F/TiN(111) (1 ML, adsorbed at the next-layer N sites), bis(cyclopentadienyl)ruthenium adsorbed, cell footprint 0.93 nm² by transition-state theory on optB88-vdW//r2SCAN+rVV10 (remark: not checked against measurements) => activation energy of non-dissociative desorption at 250 °C (Arrhenius) 0.47 eV, log10[k_des,mol (s⁻¹)] at 150 °C 10.4, log10[k_des,mol (s⁻¹)] at 250 °C 11.5, log10[k_des,mol (s⁻¹)] at 350 °C 12.2, log10[k_des,mol (s⁻¹)] at 450 °C 12.7
a-TiO2 with an OH site density of 4.1 sites/nm², H2O adsorbed on a full inhibitor layer of bis(dimethylamino)dimethylsilane (bound by SiMe2(NMe2)2 + H* → SiC4H12N* + C2H7N; 2.0 per nm²), cell footprint 1.46 nm² by transition-state theory on r2SCAN+rVV10 (remark: this method missed its lab check on layers' densities and losses; one patch of a glass that a learned potential made) => activation energy of non-dissociative desorption at 250 °C (Arrhenius) 0.70 eV, log10 of the pre-exponential for desorption of the adsorbed molecule without reaction, in s⁻¹, at 250 °C 16.7, log10[k_des,mol (s⁻¹)] at 150 °C 8.4, log10[k_des,mol (s⁻¹)] at 250 °C 10.0, log10[k_des,mol (s⁻¹)] at 350 °C 11.1, log10[k_des,mol (s⁻¹)] at 450 °C 11.9
amorphous SiO2 with 4.1 OH per nm², (diethylamino)trimethylsilane adsorbed, 1.45 nm² cell by transition-state theory on optB88-vdW//r2SCAN+rVV10 (remark: not checked against measurements; one patch of a glass that a learned potential made; the slab has a lower form) => activation energy of non-dissociative desorption at 250 °C (Arrhenius) 1.16 eV, log10[k_des,mol (s⁻¹)] at 150 °C 4.9, log10[k_des,mol (s⁻¹)] at 250 °C 7.6, log10[k_des,mol (s⁻¹)] at 350 °C 9.4, log10[k_des,mol (s⁻¹)] at 450 °C 10.7
a-Al2O3 with an OH site density of 7.2 sites/nm², tricarbonyl(trimethylenemethane)ruthenium adsorbed on a full inhibitor layer of ethanol (bound by EtOH + OH* → C2H5O* + H2O; 5.4 per nm²), less one molecule per cell,, cell footprint 1.11 nm² by transition-state theory on r2SCAN+rVV10 (remark: not checked against measurements; one patch of a glass that a learned potential made; the slab has a lower form; with estimated vibrations) => activation energy of non-dissociative desorption at 250 °C (Arrhenius) 0.76 eV, log10 of the pre-exponential for desorption of the adsorbed molecule without reaction, in s⁻¹, at 250 °C 18.7, log10[k_des,mol (s⁻¹)] at 150 °C 9.6, log10[k_des,mol (s⁻¹)] at 250 °C 11.3, log10[k_des,mol (s⁻¹)] at 350 °C 12.5
clean Ru(0001) surface, RuO4 adsorbed on a full inhibitor layer of benzotriazole (bound by benzotriazole → C6H5N3*; 1.9 per nm²), cell footprint 1.57 nm² by transition-state theory on optB88-vdW//r2SCAN+rVV10 (remark: not checked against measurements; with estimated vibrations) => activation energy of non-dissociative desorption at 250 °C (Arrhenius) 3.65 eV, log10[k_des,mol (s⁻¹)] at 150 °C -25.8, log10[k_des,mol (s⁻¹)] at 250 °C -17.5, log10[k_des,mol (s⁻¹)] at 350 °C -11.8
a-HfO2 with an OH site density of 6.7 sites/nm², MoCl5 adsorbed, cell footprint 1.19 nm² by transition-state theory on HSE06-D3(BJ)//r2SCAN+rVV10 (remark: not checked against measurements; includes a rearrangement of the surface; one patch of a glass that a learned potential made) => activation energy of non-dissociative desorption at 250 °C (Arrhenius) 2.99 eV, log10[k_des,mol (s⁻¹)] at 150 °C -17.7, log10[k_des,mol (s⁻¹)] at 250 °C -10.8, log10[k_des,mol (s⁻¹)] at 350 °C -6.2, log10[k_des,mol (s⁻¹)] at 450 °C -2.9
clean W(110) surface, tetrakis(dimethylamido)molybdenum adsorbed on a full inhibitor layer of acetylacetone (enol) (bound by Hacac → C5H7O2* + ½ H2; 2.7 per nm²), less one molecule per cell,, cell footprint 1.48 nm² by transition-state theory on rev-vdW-DF2//r2SCAN+rVV10 (remark: not checked against measurements; it binds more strongly between the inhibitors; its electronic state is in doubt; rates may be too high at low temperature; with estimated vibrations) => activation energy of non-dissociative desorption at 250 °C (Arrhenius) 0.89 eV, log10[k_des,mol (s⁻¹)] at 150 °C 8.0, log10[k_des,mol (s⁻¹)] at 250 °C 10.1, log10[k_des,mol (s⁻¹)] at 350 °C 11.4
clean Mo(110) surface, Mo(C6H6)2 adsorbed on a full inhibitor layer of bis(dimethylamino)dimethylsilane (bound by SiMe2(NMe2)2 → SiC6H17N2* + ½ H2; 2.0 per nm²), cell footprint 1.54 nm² by transition-state theory on r2SCAN+rVV10 (remark: not checked against measurements; a structure isn't fully relaxed; with estimated vibrations) => activation energy of non-dissociative desorption at 250 °C (Arrhenius) 0.58 eV, log10 of the pre-exponential for desorption of the adsorbed molecule without reaction, in s⁻¹, at 250 °C 16.4, log10[k_des,mol (s⁻¹)] at 150 °C 9.5, log10[k_des,mol (s⁻¹)] at 250 °C 10.9, log10[k_des,mol (s⁻¹)] at 350 °C 11.7